When the yttrium aluminum selenide YAlSe3 in Cmc2_1, #36 (temperature: 600 K) is calculated with r2SCAN+rVV10, the cubic anharmonic force as a percentage of the harmonic force at classical thermal displacements is 27, the percentage share of four-phonon interactions in the scattering of heat-conducting phonons is 16 and the tunnelling contribution as a percentage of thermal conductivity is 7.
When luzonite-type InGa3As4 is calculated with hybrid DFT (HSE06), the high-frequency relative permittivity is 11.1, the refractive index n is 3.33, the birefringence is 0.000, the electronic zero-frequency reflectivity R(0) is 0.290 and the αe is 35.1 Å³ per formula unit.
We ran r2SCAN+rVV10 on Y2Cl3 in C2/m (remark: without LO-TO splitting) and found that its highest-frequency Γ mode without LO–TO splitting is 267 cm^-1.
We ran DFT (r2SCAN) on TbOCl (terbium oxychloride) in P4/nmm, #129 and found that its Δa/a (%) per 1% ΔV/V is 0.15 and its Δc/c0 in percent at a ΔV/V0 of 1% is 0.70.
We ran DFT (r2SCAN) on Hf3Ni4Sb2As2 in I-42m (at 600 K) and found that its phonon frequency at 50% of cumulative κ_lat (grain size 100 nm) is 60 cm^-1 and its phonon frequency at 90% of cumulative κ_lat (grain size 100 nm) is 122 cm^-1.
When the rubidium gadolinium copper sulfide Rb2Gd4Cu4S9 in C2/m, #12 (temperature: 300 K) is calculated with DFT (r2SCAN), the median mean free path of heat-carrying phonons is 23 nm, the median speed of heat-carrying phonons is 2.3 km s⁻¹ and the median heat-carrier lifetime is 10 ps.
When Ca6S5 in C2/m is calculated with r2SCAN and r2SCAN+rVV10, the static εr is 12.5.
We ran DFT (r2SCAN) on the barium calcium iridium oxide Ba2CaIrO6 in Fm-3m, #225 and found that its net magnetization is 0.00 μB/atom.